Computed values

When the Cs4PdNiSb4(010) surface [No. 12] (15.1 Å thin film) is calculated with HSEsol (remark: doubtful: the cells may differ in a second way, such as a distortion that only some of them made, so their differences needn't come from the stated change), the theoretical smallest direct gap is 1.205 eV.
We ran PBE+D3(BJ) on the zinc blende mercury selenide(110) surface [No. 216] (6.6 Å thin film) and found that its electron affinity χ is 4.68 eV.
When the (100) surface of beta-Ga2O3 [C2/m] (11.8 Å film) is calculated with HSE06@PBE, the theoretical electronic band gap is 4.18 eV. In the lab, bulk Ga2O3 (β, C2/m) shows an optical gap of 4.7 eV (single crystal, (100) face, UV transmission).
When the Ga2Al3P5(010) surface [No. 8] (3.9 Å thin film) is calculated with DFT (r2SCAN), the electron affinity χ is 3.67 eV.
When Cd substituting for Al in LaYAl2O6 [R32] (1 in 8) is calculated with DFT (PBEsol), the total spin moment m_s of the cell is 0.999 μ_B.
We ran DFT (PBE) on the (001) surface of rock-salt NbC [Fm-3m] (9.0 Å film) and found that its avg. NN distance r_NN is 2.144 Å, its slab thickness between the outermost nuclei is 6.799 Å and its closest atom–atom distance is 2.049 Å.
When Bi4S3Te3 [No. 8] is calculated with RPBE+D3 (remark: doubtful: it includes the strain energy of another functional's geometry), the enthalpy of formation is -0.30 eV per atom.
When Pd on the Ni site (Pd(Ni)) in CoNiCu4 [No. 166] (substituted fraction x = 1/4) is calculated with DFT (PBEsol), the energy of substitution is -0.28 eV.
We ran DFT (r2SCAN) on As substituting for S (site 3 of 4) in Zn3Al2S6 [R3] (1 in 18) and found that its total spin moment m_s of the cell is 1 μ_B and its maximum spin magnetic moment on a single atom is 0.372 μ_B.
We ran MACE-MPA-0 (machine-learned potential) on ZnHgSSe [P3m1] and found that its volume is 25.3 Å^3/atom.
When MoW5CoIr [No. 25] is calculated with DFT (PBE), the electronic DOS in a window of about ±0.4 eV centered on the Fermi energy is 1.108 states/eV per atom, the spin polarization around the Fermi energy is -6.08 %, the maximum spin magnetic moment on a single atom is 0.873 μ_B and the Mo6CoIr–W6CoIr mixing energy (Pm-3 endmembers as reference) is -2.217 meV per atom.
We ran PET-OMat-S (machine-learned potential) on the neutral H interstitial (H(i)) in Mg3ZnIn2 [No. 189] (vs. pure elements, 36 atoms/cell) and found that its formation energy is 0.28 eV.
When the PtNiAl2(110) surface [No. 47] (10.6 Å thin film) is calculated with LDA (VWN), the theoretical electronic band gap is 0.00 eV.
When the (11-20) surface of Sn2SbBr [P-6m2] (4.3 Å film) is calculated with PET-OMAD-S (machine-learned potential), the surface energy is 0.32 J/m².
We ran rSCAN on the Li2SbNbO6(11-20) surface [No. 148] (10.4 Å thin film) and found that its electron affinity χ is 5.07 eV.
When Ge3SiO8 [C2] is calculated with DFT (PBE), the volume is 15.6 Å^3/atom.
When a neutral Zn monovacancy (V(Zn)) in CdZnSSe [No. 26] (vs. pure elements, 32 atoms/cell) is calculated with DFT-LDA (remark: doubtful: it includes the strain energy of another functional's geometry), the formation energy is 3.68 eV.
When Cd3Hg3Se2STe3 [Cm] is calculated with DFT (PBEsol), the theoretical density is 6.801 g cm⁻³, the avg. NN distance r_NN is 2.635 Å, the a-axis length is 7.676 Å, the cell length b is 13.30 Å, the lattice constant c is 7.669 Å and the conventional unit-cell parameter β is 109.5 °.
We ran vdW-DF-cx on the Y2Sc3N5(110) surface [No. 139] (7.0 Å thin film) (remark: doubtful: it includes the strain energy of another functional's geometry) and found that its surface energy is 1.34 J/m².
When a two-dimensional crystal of Zr2Se3S [No. 8] (layer count 2) is calculated with optB86b-vdW, the electron affinity χ is 5.45 eV.
We ran PBE+D3(BJ) on TiSnS4 [C2/m] and found that its a-axis length is 22.95 Å, its cell length b is 3.523 Å, its lattice constant c is 6.248 Å, its theoretical density is 4.005 g cm⁻³, its avg. NN distance r_NN is 2.467 Å and its conventional unit-cell parameter β is 104.7 °.
We ran DFT (PBE) on F on the O site (F(O)) in CuBiOTe [No. 129] (substituted fraction x = 1/8) and found that its electronic DOS in a window of about ±0.4 eV centered on the Fermi energy is 0.163 states/eV per atom.
When a neutral Cu-on-W antisite defect (Cu(W)) in TaWCo3Cu [No. 160] (24 atoms per supercell) is calculated with DFT-LDA, the mean outward NN displacement Δr around the defect is 0.000 Å and the greatest distance moved by any host atom is 0.163 Å.
When the neutral Cd self-interstitial (Cd(i)) in zinc blende cadmium selenide (32-atom simulation cell, Se-rich chemical potentials) is calculated with DFT (r2SCAN), the formation energy is 3.92 eV.
When the MgCdZn2O4(010) surface [No. 38] (7.8 Å thin film) is calculated with DFT (PBEsol) (remark: doubtful: the gap is so narrow that the bands may be crossed or inverted), the theoretical smallest direct gap is 0.043 eV.
When HfSnSe2S2 [Cm] is calculated with MACE-MPA-0+D3(BJ) (machine-learned potential), the modulus of rigidity (Hill average) is 23.28 GPa, the E_VRH is 56.50 GPa, the Γ-point frequency of the computational cell's topmost phonon branch is 303.3 cm⁻¹, the HfSnS4–HfSnSe4 mixing energy (P3m1 endmembers as reference) is 4.913 meV per atom and the Poisson's ratio (Hill) is 0.213.
We ran DFT (PBEsol) on Pt on the Li site (Pt(Li)) in LiZn3SbO6 [No. 167] (substituted fraction x = 1/4) and found that its a-axis length is 9.094 Å, its lattice constant c is 10.99 Å, its average of the 6 shortest interatomic distances from the doping site is 2.410 Å and its relative change in mean atomic volume is 2.467 %.
We ran PBE+D3(BJ) on a two-dimensional crystal of W2S3Se [No. 8] (layer number N = 1) (remark: doubtful) and found that its valence band maximum below the vacuum level is 5.30 eV.
When the InBP2(11-20) surface [No. 156] (3.6 Å thin film) is calculated with DFT (r2SCAN), the electron affinity χ is 4.33 eV.
We ran DFT (PBE) on the (111) surface of L12 Ni3Fe [Pm-3m] (8.2 Å film) and found that its surface energy is 2.02 J/m².
When an As substitutional (As(Te)) in trigonal tellurium [No. 152] (substituted fraction x = 1/27) is calculated with PBEsol+D3(BJ) (remark: doubtful: it includes the strain energy of another functional's geometry), the energy of substitution is 0.01 eV.
When a neutral S monovacancy (V(S)) in RbInS2 [No. 140] (vs. pure elements, 32 atoms/cell) is calculated with r2SCAN+D3(BJ), the formation energy is 2.98 eV.